Calculated properties

1. AlB2N3 (I-4m2), +1.6% biaxial strain in the (001) plane: PBEsol on HSE06 bands + spin-orbit coupling (remark: doubtful) electron mobility at 300 K (normal to the strained plane) 436.6 cm²/(V s)
2. CuAu-ordered GaAlN2 (P-4m2), +0.8% biaxial strain in the (001) plane: PBEsol on HSE06 bands + spin-orbit coupling electron mobility at 300 K (normal to the strained plane) 887.9 cm²/(V s), hole mobility at 300 K (mean over directions) 49.17 cm²/(V s), hole mobility at 300 K (in the strained plane, on average) 50.90 cm²/(V s), hole mobility at 300 K (normal to the strained plane) 45.71 cm²/(V s) [expt.: Al0.5Ga0.5N (alloy, P63mc): electron mobility = 74 cm²/(V s) (film, 4.4e+18 carriers per cm³, n-type, Si-In co-doped); Al0.5Ga0.5N (alloy, wurtzite, P63mc): hole mobility = 2.7 cm²/(V s) (film, 2.2e+17 carriers per cm³, p-type, Mg-doped, on AlN/sapphire template)]